{"compound": "Ba2CrAmO6", "space_group": "Fm-3m", "method": "r²SCAN+U", "volume per atom [Å³ per atom]": 14.1}